Simulation summary

Calculations on monoclinic ordered In0.5Al0.5Cl3 [No. 5] ((001) in-plane biaxial strain of +1%, no out-of-plane cell relaxation) with HSE06+D3 (remark: without LO-TO splitting) yield a top zone-centre optical mode of 374 cm⁻¹.

With SevenNet-0 (machine-learned potential), we obtain for monoclinic ordered CdS0.8Se0.2 [No. 8] an average volume per atom of 26.9 Å3/atom.

Calculations on hexagonal Ta2V3C2N3 [No. 187] with DFT-HSE06 yield a formation enthalpy of -0.79 eV per atom.

Calculations on monoclinic Mg-Hg-Rh-Ni compound MgHg3RhNi [No. 12] (under 8 GPa pressure) with optB88-vdW yield an average volume per atom of 19.3 Å3/atom.

Calculations on ZrVC [C2/m] with DFT-HSE06 yield a calculated band gap E_g of 0.00 eV.

Calculations on trigonal silver copper fluoride (AgCuF6) [No. 149] with DFT-PBEsol yield a K_0 of 69 GPa.

Calculations on zinc-blende SiGe [F-43m] (+1% uniaxial strain along [110], other dimensions held) with MS0 yield a ΔE vs. the undeformed cell of 1.035 meV atom⁻¹ and an applied uniaxial stress (σ > 0 for tension) of 1.736 GPa.

Calculations on tetragonal AlBAs2 [No. 115] with r2SCAN+D3(BJ)-ATM yield an average volume per atom of 17.9 Å3/atom.